DFT results

With TASK on r2SCAN geometries, we obtain for boron-doped Si3Ge (P-4m2) containing 1.9×10²⁰ cm⁻³ of substitutional B_Si (0.521% of that sublattice) (ordered alloy, periodic charge-neutral dopants, site bordering 4 Si, lattice of the undoped alloy from r2SCAN, site point group -42m, no spin-orbit coupling) (remark: the same calculation in HSE06 missed its lab check; another form is close in energy, and other methods may prefer it) a calculated energy gap change due to doping, between the band edges of host character of -0.020 eV.

With r2SCAN + T-matrix and Boltzmann transport, we obtain for a Pt interstitial defect in wurtzite AlN (P63mc) (neutral, defect concentration 1 × 10²⁰ cm⁻³) (remark: this method missed its lab check) an average phonon-defect scattering rate at 2 THz of 37 ns⁻¹, an average phonon-defect scattering rate at 3 THz of 150 ns⁻¹, an average phonon-defect scattering rate at 4 THz of 210 ns⁻¹, an average phonon-defect scattering rate at 6 THz of 160 ns⁻¹, an average phonon-defect scattering rate at 8 THz of 170 ns⁻¹ and an average phonon-defect scattering rate at 12 THz of 210 ns⁻¹.

Calculations on the band of the antisymmetric Si-C stretch of CH3 bonded to Si (mixed with the rock of CH3 bonded to Si; one mode per cell) at the reacting site after the step S-H* + SiMe3(NMe2) → S-SiMe3* + HNMe2 on H2S/zb-ZnS(110) (one molecule per top-layer Zn, 1/3 dissociated into SH and H) (1.2 nm² per periodic cell) with DFT (PBEsol) (remark: the product may have lower forms) yield a harmonic vibrational wavenumber ν̃ of 690 cm⁻¹.

With LC-ωPBE-D3(BJ)/SMD//B3LYP-D4 with no outer waters and a literature proton hydration energy, we obtain for the aqueous equilibrium [Ce(C2H5NO2)(OH)(H2O)5]³⁺ ⇌ [CeO(C2H5NO2)(H2O)5]²⁺ + H⁺ (ligand, in any protonation state: glycinate) (remark: the same calculation in ωB97M-V/SMD missed its lab check; the method's mean absolute error on like measurements is 4.1 log units) an acidity constant pK_a at 25 °C of -3.8.

Calculations on Sn substituting for As in zinc-blende AsGa (F-43m) (overall spin moment 1 μB when the defect charge is 0, 0 μB when it is -1) with DD-r2SCAN (remark: such values missed their lab check) yield an effective vibrational quantum ħΩ at charge 0 along the generalized coordinate Q between charge states 0 and -1 of 15 meV, a lattice relaxation energy in charge state -1, starting from the relaxed structure of charge state 0 of 0.13 eV, a dimensionless Huang–Rhys coupling constant S for the defect relaxing in charge state -1 from its charge 0 geometry of 6.5, an effective vibrational quantum ħΩ at charge -1 along the generalized coordinate Q between charge states 0 and -1 of 20 meV and an emission linewidth at 0 K for electron capture by the 0 charge state of 0.14 eV.

With rev-vdW-DF2//r2SCAN+rVV10, we obtain for AlEt3 adsorbed on hydroxylated wurtzite ZnO(0001), with 5.6 bridging OH per nm² (coverage 0.92 per nm², reacted: split into AlC4H10 (on O) and C2H5 (on Zn), 1 Al-C bond opened) (remark: not checked against measurements; the slab has an unscreened polarization field; counts from the monomer, though the vapour can be largely dimers; other products may be lower) an E_ads for reactive adsorption from the gas phase (negative if exothermic) of -3.17 eV.

Calculations on the reaction SiHCl3* → SiHCl2* + Cl* on Si-terminated C54-TiSi2(111) precovered with 3.9 (Cp) per nm² (slab cell with a surface area of 1.82 nm²) with RPBE//rev-vdW-DF2 (remark: the layer has a lower arrangement that the search missed; the reactant is unbound in this method, so this means little) yield a barrier height from the adsorbed reactant to the transition state of 3.14 eV.

With r2SCAN with a full core hole, we obtain for an O atom (neighbours Ga at 1.75 Å (which has 3 O), Zn at 1.89 Å (4 O), Zn at 1.91 Å (4 O); 3.47 Å from the defect) at an O vacancy (charge +2; the missing O was bonded to 2 Ga and 1 Zn; nearest metals Zn at 2.0 Å, Ga at 2.2 Å, Ga at 2.9 Å, Zn at 3.3 Å and Ga at 3.5 Å) in a-Ga-Zn-O (cation ratio Ga:Zn = 1:1) (remark: such values missed their lab check; a learned potential made the glass) an O K-edge XAS onset shift vs. the same atom in the defect-free structure of -0.93 eV and an O K-edge absorption centroid shift relative to the same atom without the defect of 0.05 eV.

Calculations on a 6-layer stack of BN in Ab Ca Ab Bc Ab Bc stacking (sites lettered from the bottom, anions in capitals) with DFT-LDA (remark: not checked against measurements) yield an a (fixed at the monolayer value) of 2.489 angstrom, an electrostatic potential of the top vacuum region relative to the bottom one of 147.4 mV and an out-of-plane 2D polarisation (positive upwards) of 1.305 pC/m.

Calculations on Mg on Ru's site in Ru2Al3 (I4/mmm) with PBEsol on r2SCAN geometries (remark: not checked against measurements) yield a defect formation energy of dissolved Mg, chemical potentials fixed by bulk Mg and bulk Ru of 1.92 eV.

With r2SCAN+rVV10 with HSE06 band edges, we obtain for W substituting for Al in cubic Al4AsSb3 (P-43m) (ordered alloy, at the chemical-potential limit that minimizes the defect formation energy, μ_W = 0 eV and μ_Al = -0.48 eV referenced to the elements) (remark: not checked against measurements) a defect formation energy at mid-gap of 3.48 eV.

Calculations on the reactant complex of the gas-phase ligand exchange HfH2I2 + BH3 → HfH3I + BH2I (singlet) with ωB97X-D3(BJ) yield a distance between the B and I atoms that become bonded in the reaction of 4.19 angstrom and a bond order (Mayer) of the B–I bond formed on going from reactants to products of 0.00.

Calculations on the 8-formula-unit BaTiO3 perovskite supercell with 4 La substituted for Ba and 4 Sc for Ti (single SQS, unstressed, space group Cc (No. 9), a ≤ b ≤ c (pseudocubic), single-domain, T = 0 K, strain held fixed) with DFT-LDA (remark: the same calculation in r2SCAN+rVV10 missed its lab check; the cell is polar, so this may be a frozen ferroelectric's response) yield an average static permittivity ⟨εs⟩ of 54.1, a static k-value in the a direction of 56.0, a static dielectric constant along b of 56.0 and a c-axis static dielectric constant of 50.2.

With BEEF-vdW on rev-vdW-DF2 geometries, we obtain for an ordered monolayer of the sulfonic acid C10H5F17O3S (R-SO3H → RSO3* + H*, R = 1H,1H,2H,2H-perfluorodecyl, H* on a surface anion) on bare (10-10) surface of GaN (grafting density 3.04 molecules/nm², 1 per simulation cell) (remark: this kind of calculation missed its lab check; such changes were mostly too negative) a WF shift vs. uncoated substrate (flat-band vacuum-level step) of 0.47 eV.

With DFT (r2SCAN), we obtain for the Σ5 (310)[001] symmetric tilt coincidence-site-lattice boundary in CsCl-type IrAl with Co occupying the Al site (solute on the Al site 2.0 Å away from the interface plane, boundary area of 0.85 nm² per solute atom) (remark: not checked against measurements) a solute binding energy relative to a substitutional site in bulk IrAl, negative if bound of 0.43 eV.

With RPBE ΔSCF on r2SCAN+rVV10 geometries, we obtain for a C atom (in C2H5Zn; bonded to 2 H, C and Zn) of the adsorbed product of the step ZnEt2 → ZnEt* + Et* on adsorbate-free Cu(100) (areal coverage of 0.99 per square nanometer) (remark: its lab check passed, but had no case like this; the product may have lower forms) a C 1s core-level binding energy (CLBE, Fermi-level reference, aligned to one measured peak) of 283.24 eV.

With DFT (r2SCAN), we obtain for tetragonal TaAl3 intermetallic (I4/mmm) (D0₂₂ type, tensile loading along [100] superimposed on 8 GPa hydrostatic pressure held fixed, remaining stresses relaxed, stress and strain referred to the pressurized reference state) (remark: past the first instability in r2SCAN) a σ_true at 13.8% tensile strain of 26.6 GPa, a σ_true at 14.5% tensile strain of 27.0 GPa, a σ_true at 15% tensile strain of 26.7 GPa, a σ_true at 15.3% tensile strain of 26.4 GPa, a σ_true at 15.6% tensile strain of 25.9 GPa and a σ_true at 16.2% tensile strain of -1.95 GPa.

With rev-vdW-DF2, we obtain for a single Re adatom on bare rutile TiO2(110) (non-reacted adsorption configuration) (remark: the same calculation in r2SCAN+rVV10 missed its lab check; rests on an intact structure that is metastable against reacting with the surface; depends on the slab's thickness) an Eb = E_slab + E_atom − E_slab+atom of 3.21 eV.

With DFT (r2SCAN), we obtain for Co on Hf's site in HfSiO4 (I41/amd) (net spin 6 μB at charge +1 and 5 μB at charge 0) (remark: the same atoms are lower as another defect; the spin is unsure; one charge would lose its carrier to a band; depends on the cell's size; such energies were too low in their lab check) a vertical emission energy for radiative electron capture at charge state +1 of 5.79 eV and a vertical photoionization energy for hole emission from charge state +1 of 0.20 eV.

With HSE06-D3(BJ)//r2SCAN+rVV10, we obtain for the ligand transfer F* + AlH(CH3)2 → H* + AlF(CH3)2, which hands H to a top La atom (originally bonded to 9 F) on LaF3(0001) (1.33 nm² cell) (remark: not checked against measurements; a ligand lies under the surface in that form) a reaction energy ΔE = E(separated products) − E(separated reactants), lowest-energy surface structure found of 0.23 eV.

Calculations on the reaction Ru(chd)(CO)3* → Ru(CO)3* + chd* on Ru(10-15) precovered with 5.9 NH per nm² (1.69 nm² cell, chd: 1,3-cyclohexadiene) with r2SCAN+rVV10//rev-vdW-DF2 (remark: the same calculation in rev-vdW-DF2 missed its lab check on clean surfaces' barriers; the layer rearranges into a higher form than its reference, and a lower one may exist; the search may have missed a lower arrangement of the layer; DFT didn't follow the whole path) yield an ETS − E(gas-phase reactant) of -1.82 eV.

Calculations on the etch step *Hf + *OH + HF(g) + NH3(g) → *Hf-F + H2O(g) + NH3(g) (HF turning OH into H2O, with NH3 as the proton's relay) on amorphous HfO2 surface with 6.7 OH nm⁻² (1.19 nm² slab cell) with ωB97M-V//r2SCAN+rVV10 (remark: not checked against measurements; a better way to the gas may need less; a higher saddle may lie on the way; one patch of a glass that a learned potential made; the saddle covers only a later part of the step) yield a highest overall barrier between any state and a later state, with the desorption step counted of 1.89 eV.

Calculations on the gas-phase oxidative addition Ru(CH3)Cp(CO) + CH3CH2I → Ru(C2H5)(CH3)CpI(CO) with transition-state theory with Eckart tunneling on ωB97M-V//ωB97X-D3(BJ) (remark: this method missed its lab check on rates; may be far slower at low pressure; backside and radical paths weren't searched) yield a log₁₀ of the rate coefficient in cm³ molecule⁻¹ s⁻¹ at 100 °C in the high-pressure limit of -23.0, a log₁₀ of the rate coefficient in cm³ molecule⁻¹ s⁻¹ at 200 °C in the high-pressure limit of -21.6, a log₁₀ of the rate coefficient in cm³ molecule⁻¹ s⁻¹ at 300 °C in the high-pressure limit of -20.6 and a log₁₀ of the rate coefficient in cm³ molecule⁻¹ s⁻¹ at 400 °C in the high-pressure limit of -19.8.

With LAK on r2SCAN geometries, we obtain for AlN (space group P63mc) with 1.39% C occupancy of the Al sites (6.7×10²⁰ C atoms per cm³) (periodic charge-neutral dopants, lattice of the undoped crystal from r2SCAN, site point group m, no spin-orbit coupling) (remark: not checked against measurements; another form is close in energy, and other methods may prefer it) a C character of the CBM of 6.7 % and an exchange splitting of the conduction band minimum (minority minus majority spin) of 0.142 eV.

With DFT (r2SCAN), we obtain for a Zn atom (bonded to 4 O; 2.64 Å from the defect) at two interstitial H from a split H2 (charge 0; as one H on metal and a hydroxyl; the metals nearest to either H are Zn at 1.6 Å, Zn at 2.4 Å, In at 2.5 Å, Zn at 2.6 Å and In at 2.7 Å) in a-In-Zn-O (cation ratio In:Zn = 2:1) (remark: such values missed their lab check; a learned potential made the glass) a ⁶⁷Zn quadrupolar coupling constant C_Q of 41.6 MHz and an EFG asymmetry parameter η of 0.74.

Calculations on NbF5 on the Si-terminated (10-12) surface of NbSi2 precovered with 13.7 F/nm² (slab cell with a surface area of 1.53 nm²) with r2SCAN+rVV10//rev-vdW-DF2 (remark: the same calculation in rev-vdW-DF2 missed its lab check on clean surfaces; the surface itself rearranges; an adsorbed state may be short-lived; it may split as it lands; may include a further rebuilding of the surface) yield a binding energy to the surface (negative if bound) of -0.60 eV.

Calculations on an O atom (bonded to 1 In, 2 Ga and 1 Zn at 1.89 to 2.17 Å) in a-InGaZnO4 (cooling rate 3 K/ps) (non-defective cell, melt-quench realization 6) with HSE06 on r2SCAN geometries (remark: such values missed their lab check; a learned potential made the glass) yield an oxygen-17 quadrupolar coupling C_Q of 3.16 MHz.

With rev-vdW-DF2, we obtain for an ordered monolayer of the thiol C6H5F9S (R-SH → RS* + ½ H2, R = 1H,1H,2H,2H-perfluorohexyl) on bare (110) surface of NiAl (grafting density 2.47 molecules/nm², 2 per simulation cell) (remark: this kind of calculation missed its lab check; such changes were mostly too negative) a ΔΦ of -0.09 eV.

Calculations on SiHCl3* → SiHCl2* + Cl* on Mo-precovered, Si-terminated tetragonal MoSi2(112) (19.4 Mo/nm²) (slab cell with a surface area of 1.24 nm²) with optB88-vdW//rev-vdW-DF2 (remark: the same calculation in rev-vdW-DF2 missed its lab check on clean surfaces' barriers; an adsorbed state may be short-lived; it may split as it lands; no saddle was found on the path; further bonds break past the saddle) yield a forward barrier on the proposed reaction coordinate, measured from the adsorbed reactant of 0.29 eV.

Calculations on the reaction of WBr5 with H2O2 to form W(OOH)Br4 and HBr in the gas phase with transition-state theory with Eckart tunneling on ωB97M-V//ωB97X-D3(BJ) (remark: this method missed its lab check on rates; strong spin-orbit coupling is left out) yield a log10 of the fraction of collisions leading to reaction at 100 °C (high-pressure limit) of -8.0, a log10 of the fraction of collisions leading to reaction at 200 °C (high-pressure limit) of -7.5, a log10 of the fraction of collisions leading to reaction at 300 °C (high-pressure limit) of -7.1 and a log10 of the fraction of collisions leading to reaction at 400 °C (high-pressure limit) of -6.8.

With LAK on r2SCAN geometries, we obtain for an In atom (bonded to 6 O; 2.41 Å from the defect) at interstitial H (charge +1; as a hydroxyl; nearest metals In at 2.4 Å, In at 2.6 Å, In at 2.6 Å, In at 2.8 Å and In at 2.9 Å) in a-In-Ga-O (cation ratio In:Ga = 3:1) (remark: such values missed their lab check, which had only other elements; a learned potential made the glass) a ¹¹⁵In quadrupole coupling C_Q (eQV_zz/h) of -147 MHz.

Calculations on the band of the Mo-P stretch of P bonded to three In and Mo (mixed with the motion of the slab's own bonds; one mode per cell) at the reacting site after the step MoO2Cl2 → MoO2Cl* + Cl* on uncovered InP(110) (1.5 nm² per periodic cell) with rev-vdW-DF2 (remark: not checked against measurements; the product may have lower forms) yield an IR band intensity per simulation cell (electric field along the surface normal) of 4.7 km/mol.